DFT results

Formula; Space group; Method; Remark; Energy of mixing from HfP2O6F2 and HfP2O6Cl2 in the P-3m1 structure [meV/atom]
trigonal Cl1 F1 Hf1 O6 P2; No. 156; HSE12s; doubtful: it includes the strain energy of another functional's geometry; -15.70